PBEsol on r2SCAN geometries gives one impact of a neutral 25 eV Ne atom on Br-passivated 2×1 Si(100) surface with each dimer atom capped by a single Br (perpendicular incidence, path 0.93 Å from Br lying 2.1 Å above the top and 0.70 Å from Si lying at the top itself, slab temperature 0 K, at the time of largest force on the projectile) (remark: not checked against measurements; one trajectory, not a mean) a potential energy U, with U = 0 for the slab at rest and the projectile infinitely far away of 11.97 eV.
RPBE on r2SCAN geometries gives one impact of a neutral 25 eV Kr atom on Mo(110), with half a layer of O in threefold hollows (2×1) (incident along the normal, on a line that passes 0.97 Å from Mo 0.1 Å below the top and 1.70 Å from Mo at the top, slab at 0 K, at the moment of the greatest force on the projectile) (remark: not checked against measurements; one trajectory, not a mean) a potential energy U, with U = 0 for the slab at rest and the projectile infinitely far away of 13.11 eV.
PBEsol on r2SCAN geometries gives one impact of a neutral 50 eV Ne atom on HfO2(-111) (monoclinic, fluorinated, 18.3 F/nm²) (vertical incidence, aimed 0.1 Å from the highest Hf, line passing 0.54 Å from an F at z = +1.8 Å and 0.10 Å from an Hf at z = 0 (z up from the top), slab 0 K, at the projectile's peak force) (remark: not checked against measurements; one trajectory, not a mean) a potential energy U, with U = 0 for the slab at rest and the projectile infinitely far away of 18.89 eV.
r2SCAN gives one impact of a neutral 25 eV Cl atom on reconstructed clean β-Si3N4(0001) (incident along the normal, aimed at a point 0.1 Å from the highest Si atom, on a line that passes 0.10 Å from Si 0.6 Å below the top and 1.66 Å from N at the top, slab at 0 K, at the moment of the greatest force on the projectile) (remark: not checked against measurements; one trajectory, not a mean) a potential energy U, with U = 0 for the slab at rest and the projectile infinitely far away of 13.92 eV.
r2SCAN+rVV10 on r2SCAN geometries gives one impact of a neutral 25 eV Ar atom on α-quartz SiO2(0001) with 9.7 geminal silanols per nm², after adding 5.6 HF per nm² (incident along the normal, aimed at a point 0.1 Å from the highest Si atom, on a line that passes 0.63 Å from O 3.1 Å above the top and 0.63 Å from H 2.6 Å above the top, slab at 0 K, at the moment of the greatest force on the projectile) (remark: not checked against measurements; one trajectory, not a mean) a potential energy U, with U = 0 for the slab at rest and the projectile infinitely far away of 6.94 eV.
RPBE on r2SCAN geometries gives one impact of a neutral 25 eV Ne atom on Cl/Si0.5Ge0.5(100)-(2×1) at a coverage of 1 Cl per dimer atom (vertical incidence, aimed 0.1 Å from the highest Si, line passing 0.64 Å from an Cl at z = +1.9 Å and 0.10 Å from an Si at z = 0 (z up from the top), slab 0 K, at the projectile's peak force) (remark: not checked against measurements; one trajectory, not a mean) a potential energy U, with U = 0 for the slab at rest and the projectile infinitely far away of 13.49 eV.
PBEsol on r2SCAN geometries gives one impact of a neutral 15 eV Ar atom on bare TiN(100) (incident along the normal, aimed at a point 0.1 Å from the highest atom, which is N, on a line that passes 0.10 Å from N at the top and 0.10 Å from Ti 2.2 Å below the top, slab at 0 K, at the moment of the greatest force on the projectile) (remark: not checked against measurements; one trajectory, not a mean) a potential energy U, with U = 0 for the slab at rest and the projectile infinitely far away of 9.30 eV.
r2SCAN+rVV10 on r2SCAN geometries gives one impact of a neutral 25 eV He atom on bare W(100) (incident along the normal, on a line that passes 1.86 Å from W at the top and 1.91 Å from W at the top, slab at 0 K, at the moment of the greatest force on the projectile) (remark: not checked against measurements; one trajectory, not a mean) a potential energy U, with U = 0 for the slab at rest and the projectile infinitely far away of 22.28 eV.
r2SCAN predicts that one impact of a neutral 50 eV Ar atom on reconstructed amorphous Al2O3 with F (incident along the normal, aimed at a point 0.1 Å from the middle of the widest gap between the top atoms, trajectory axis 0.39 Å from Al sitting 1.4 Å below the top and 1.55 Å from O sitting 0.9 Å below the top, slab temperature 0 K, at maximum force on the projectile) (remark: not checked against measurements; one trajectory, not a mean; a learned potential made the glass) has a potential energy U, with U = 0 for the slab at rest and the projectile infinitely far away of 25.35 eV.